Simulation summary

platinum(001) on top of TiAl-terminated Ti3AlN(001) by r²SCAN+rVV10 (remark: this method failed its lab check) -> ideal work of separation 5.28 J m⁻², work of adhesion (capped at twice the metal surface energy) 5.00 J m⁻², equilibrium wetting angle θeq 0 deg
gallium nitride (111)B [F-43m]/boron phosphide (111)A [F-43m] heterostructure, coincidence cell 4 by r²SCAN+rVV10 with dielectric-dependent hybrid r²SCAN band edges (remark: not checked against measurements) -> valence-band edge of the film above that of the substrate -2.24 eV, conduction-band edge of the film above that of the substrate -0.75 eV